According to r²SCAN+rVV10, an O atom (bonded to C; accepting an H bond from O) of intact adsorbed hexafluoroacetylacetone (enol) on bare Cu2O(111) (coverage 0.81 per nm²) (remark: another termination may be more stable; the surface is metastable, as it has a lower form; includes a rearrangement of the slab; at best metastable, as a reacted form is lower) has a bond length O-C of 1.24 Å, a hydrogen-bond length from H to its acceptor (accepted from O) of 1.61 Å and a height above the adsorbate-free surface's top heavy atom of 2.1 Å.

According to r²SCAN+rVV10, an O atom (bonded to C, and to 3 La of the surface) of intact adsorbed Mo(CO)6 on bare hexagonal La2O3(0001) surface (coverage 0.83 per nm²) (remark: a bond of the surface opens) has a bond length O-C of 1.35 Å, a shortest bond length O-La (to the surface) of 2.53 Å, a longest bond length O-La (to the surface) of 2.73 Å and a height above the adsorbate-free surface's top heavy atom of 0.4 Å.

According to r²SCAN+rVV10, an O atom (in C2H3O2, which has no bond to the surface; bonded to C; accepting 2 H bonds from N; one of 2 alike) of reacted acetic acid (split into C2H3O2 (with no bond to the surface) and H (on N)) on GaN(10-10) with one NH2 on each surface Ga atom and one H on each surface N atom (coverage 1.01 per nm²) (remark: other products may be lower) has a bond length O-C of 1.25 Å, a shortest hydrogen-bond length from H to its acceptor (accepted from N) of 2.05 Å and a height above the adsorbate-free surface's top heavy atom of 0.8 Å.

At the r²SCAN+rVV10 level, an O atom (bonded to C, and to Ge of the surface) of intact adsorbed EtCOOH on bare Ge(100), with buckled dimers (p(2×2)) (coverage 0.78 per nm²) shows a bond length O-C of 1.24 Å, a bond length O-Ge (to the surface) of 2.04 Å and a height above the adsorbate-free surface's top heavy atom of 1.1 Å.